## (10-10)-oriented intermetallic La<sub>3</sub>Rh<sub>2</sub>AgIn<sub>3</sub> surface (P-62m, hexagonal), 6.5-Å-thick slab
HSE06 hybrid DFT results
remark: doubtful: it includes the strain energy of another functional's geometry
surface energy γ: 1.01 J/m2

## C40 WSi<sub>2</sub>, vanadium atom occupying a Si lattice site, site fraction 1/18
r2SCAN meta-GGA results
cell length a: 4.610 Å
c-axis lattice parameter: 6.586 Å
average distance from the impurity site to the 10 nearest atoms: 2.628 Å
volumetric strain based on volume per atom: 0.989 %

## (110)-oriented intermetallic IrCo<sub>2</sub>Ga surface (F-43m, cubic), 8.2-Å-thick slab
r2SCAN meta-GGA results
calculated E<sub>g</sub>: 0.00 eV

## Ni4Zn3Ge (I4/mmm), (100) surface, 5.7 Å film
GGA-PBEsol results
surface energy γ: 1.63 J/m2

## intermetallic Y<sub>3</sub>ZnGa<sub>2</sub> (P4/mmm, tetragonal)
r2SCAN meta-GGA results
heat of formation: -0.59 eV per atom

## palladium bismuth sulfide (Pd<sub>3</sub>Bi<sub>2</sub>S<sub>2</sub>) (I2<sub>1</sub>3, cubic), neutral native Pd interstitial, 28-atom supercell
HSEsol results
DOS within ~0.4 eV of E<sub>F</sub>: 0.215 states/eV per atom

## MgCdCuZn3O6 (P3)
MVS results
DOS within ~0.4 eV of E<sub>F</sub>: 0.348 states/eV per atom
near-E<sub>F</sub> spin polarization: -92.38 %
max. atomic spin moment m<sub>s</sub>: 0.612 Bohr magnetons

## gallium aluminum sulfide (GaAlS<sub>3</sub>) (Cmc2<sub>1</sub>, orthorhombic), nanosheet, 1 layer thick
TASK results
EA: 3.01 eV

## W2TiMoS8 (P3m1), neutral H interstitial, 48-atom cell
DFT-LDA results
DOS within ~0.4 eV of E<sub>F</sub>: 0.156 states/eV per atom

## Pd5Sn, (110) film, about 9 Å thick ({111} on the underlying cubic axes), with Ni for the outermost Pd
HSEsol results
calculated E<sub>g</sub>: 0.00 eV

## Cu<sub>2</sub>AlBSe<sub>4</sub> (I-4, tetragonal), Ge atom occupying a B lattice site, site fraction 1/4
GAM results
ΔE<sub>sub</sub>: -0.01 eV

## Fe<sub>2</sub>As<sub>2</sub>TeSe (P-1, triclinic)
PET-OMat-S (machine-learned potential) results
heat of formation: -0.28 eV per atom

## InGa<sub>3</sub>TeS<sub>3</sub> (P3m1, trigonal)
B3PW91 results
calculated largest eigenvalue gap in the neighborhood of the Fermi level: 1.515 eV
calculated electronic gap between occupied and empty levels: 1.515 eV

## (110)-oriented intermetallic RuIrCuAl surface (P4mm, tetragonal), 10.1-Å-thick slab
MACE-MPA-0 (machine-learned potential) results
surface energy γ: 1.97 J/m2

## calcium rhodium gallium germanide (CaRh<sub>2</sub>GaGe) (I4mm, tetragonal), neutral Rh-on-Ge antisite, 25-atom supercell
EV93 results
DOS within ~0.4 eV of E<sub>F</sub>: 0.464 states/eV per atom

## NaReO4 (I41/a)
GGA-PBEsol results
heat of formation: -1.78 eV per atom
experiment: formation enthalpy = -1042 kJ/mol (298.15 K)